{"formula": "CdIn₂GeO₆", "sg": "P6̄m2", "case": "at a pressure of 7.5 GPa", "xc": "r²SCAN", "volume [Å³ per atom]": 12.5}